formula	symmetry	theory	result
orthorhombic SrAuGa3	Cmcm	r2SCAN meta-GGA	DOS at EF with SOC 0.33 per eV per atom
Y3Mg2Au3Cd	Amm2	r2SCAN meta-GGA	DOS at EF with SOC 0.65 per eV per atom
cubic Sc3Sn	Pm-3m	r2SCAN meta-GGA	DOS at EF with SOC 0.63 per eV per atom
tetragonal AcHg2F8	I422	r2SCAN meta-GGA	DOS at EF with SOC 0.78 per eV per atom
orthorhombic Pt3Cu3Zn2	Pmmm	r2SCAN meta-GGA	DOS at EF with SOC 0.28 per eV per atom; cohesive energy with SOC 4.11 eV atom⁻¹
Ba3Ga2Sn4	C2/m	r2SCAN meta-GGA	DOS at EF with SOC 0.50 per eV per atom
AgAuSe2	P21/c	r2SCAN meta-GGA	DOS at EF with SOC 0.22 per eV per atom
orthorhombic HfZrAuN	Cmcm	r2SCAN meta-GGA	DOS at EF with SOC 0.29 per eV per atom
tetragonal BaIn4Bi2	P4_2/mnm	r2SCAN+rVV10	DOS at EF with SOC 0.43 per eV per atom
tetragonal Sc2ZrAu2	P4/mbm	r2SCAN meta-GGA	DOS at EF with SOC 0.83 per eV per atom
Ca3LaPt4	P4/mmm	r2SCAN meta-GGA	DOS at EF with SOC 0.31 per eV per atom; cohesive energy with SOC 4.79 eV atom⁻¹
Cu3Fe4AmO12	Im-3	r2SCAN+U	DOS at EF with SOC 0.33 per eV per atom
SrRhIrGa2	I-4m2	r2SCAN meta-GGA	DOS at EF with SOC 0.22 per eV per atom
Ta3Sb	P4/mmm	r2SCAN meta-GGA	DOS at EF with SOC 0.43 per eV per atom
monoclinic Ba3PI2	C2/m	r2SCAN+rVV10	DOS at EF with SOC 0.41 per eV per atom
Hf7N8	P-1	r2SCAN meta-GGA	DOS at EF with SOC 0.20 per eV per atom; cohesive energy with SOC 7.27 eV atom⁻¹
cubic Hf3Al3C	Fd-3m	r2SCAN meta-GGA	DOS at EF with SOC 0.66 per eV per atom; cohesive energy with SOC 5.80 eV atom⁻¹
monoclinic MnCu2Au6	C2/m	r2SCAN meta-GGA	DOS at EF with SOC 0.29 per eV per atom
tetragonal La2Ni4PdSb3	P-4m2	r2SCAN meta-GGA	DOS at EF with SOC 0.64 per eV per atom
tetragonal Ti5Ga2Sn	I4/mcm	r2SCAN meta-GGA	DOS at EF with SOC 0.67 per eV per atom
tetragonal ZrRh2IrB	P4/mmm	r2SCAN meta-GGA	DOS at EF with SOC 0.04 per eV per atom; cohesive energy with SOC 6.49 eV atom⁻¹
trigonal Pd2AuTe6	P-31m	r2SCAN+rVV10	DOS at EF with SOC 0.58 per eV per atom
monoclinic U3Tl2Po6	C2/m	r2SCAN+rVV10	DOS at EF with SOC 0.41 per eV per atom
tetragonal Ti5RuIr4	P4/mmm	r2SCAN meta-GGA	DOS at EF with SOC 0.91 per eV per atom; cohesive energy with SOC 6.34 eV atom⁻¹
orthorhombic BaAu3GaAl	Cmcm	r2SCAN meta-GGA	DOS at EF with SOC 0.41 per eV per atom
tetragonal HfZrNbAu	P4mm	r2SCAN meta-GGA	DOS at EF with SOC 0.91 per eV per atom
rhombohedral NiMnTe6	R-3	r2SCAN meta-GGA	DOS at EF with SOC 0.58 per eV per atom
rhombohedral Au2InBi	R-3m	r2SCAN meta-GGA	DOS at EF with SOC 0.44 per eV per atom
monoclinic Au2AsP2	C2/m	r2SCAN meta-GGA	DOS at EF with SOC 0.014 per eV per atom
monoclinic Ce2Th3PuP6	C2/m	r2SCAN meta-GGA	DOS at EF with SOC 0.82 per eV per atom
tetragonal Hf4MnZn3	P4/mmm	r2SCAN meta-GGA	DOS at EF with SOC 0.36 per eV per atom; cohesive energy with SOC 4.18 eV atom⁻¹
orthorhombic Hf3AlC	Cmcm	r2SCAN meta-GGA	DOS at EF with SOC 0.49 per eV per atom; cohesive energy with SOC 6.54 eV atom⁻¹